Computed values

Within ωB97X-D3(BJ), the product-complex minimum on the gas-phase potential energy surface for the protolysis TiH2Cl2 + H2 → TiH3Cl + HCl (spin singlet) is found to have a Ti-Cl distance (bond that the reaction breaks) of 2.63 Å, a Ti-Cl Mayer bond order (bond that the reaction breaks) of 0.35, a H-H distance (bond that the reaction breaks) of 2.94 Å, a H-H Mayer bond order (bond that the reaction breaks) of 0.00, a Ti-H distance (bond that the reaction forms) of 1.69 Å and a Ti-H Mayer bond order (bond that the reaction forms) of 0.97.
Within ωB97X-D3(BJ), the TiH2Cl2···SiH3Cl product complex formed by gas-phase ligand exchange between TiHCl3 and SiH4 (spin singlet) is found to have a Ti-Cl distance (bond that the reaction breaks) of 2.54 Å, a Ti-Cl Mayer bond order (bond that the reaction breaks) of 0.40, a Si-H distance (bond that the reaction breaks) of 2.54 Å, a Si-H Mayer bond order (bond that the reaction breaks) of 0.06, a Ti-H distance (bond that the reaction forms) of 1.67 Å and a Ti-H Mayer bond order (bond that the reaction forms) of 0.84.
Within ωB97X-D3(BJ), the activated complex in the gas-phase protolytic reaction between Ti(NH2)2Cl2 and NH3 that yields Ti(NH2)3Cl and HCl (reaction path with 2S+1 = 1) is found to have a Ti-Cl distance (breaking bond) of 3.67 Å, a Ti-Cl Mayer bond order (breaking bond) of 0.08, a H-N distance (breaking bond) of 1.66 Å, a H-N Mayer bond order (breaking bond) of 0.15, a Ti-N distance (forming bond) of 1.94 Å and a Ti-N Mayer bond order (forming bond) of 0.94.